First-principles data

r²SCAN+SOC run on Nb2WMo9 in Immm finished: density of states within about 0.4 eV of the Fermi level = 0.523 states/eV per atom
PBEsol run on Mg6NbV2Pb3 in C2/m, on the lattice of Mg6Ti2NbPb3 finished: density of states within about 0.4 eV of the Fermi level = 0.693 states/eV per atom, spin polarisation near the Fermi level = 30.40 %, largest spin moment on one atom = 2.498 μB
r²SCAN-L run on LaScS2 in P4/mmm finished: density of states within about 0.4 eV of the Fermi level = 0.684 states/eV per atom, energy of mixing from ScS and LaS in the Fm-3m structure = 175.5 meV/atom
LDA run on Zr6Ti4CuAg in I4/mmm finished: density of states within about 0.4 eV of the Fermi level = 1.198 states/eV per atom
rSCAN run on cubic perovskite BaNbO3 finished: density of states within about 0.4 eV of the Fermi level = 0.254 states/eV per atom
r²SCAN+SOC run on HgAl2 in Fm-3m finished: density of states within about 0.4 eV of the Fermi level = 0.235 states/eV per atom
LDA run on La4AsPBr4 in C2/m finished: density of states within about 0.4 eV of the Fermi level = 0.347 states/eV per atom
PBEsol run on Hf2Nb2In in I4/mmm finished: density of states within about 0.4 eV of the Fermi level = 0.860 states/eV per atom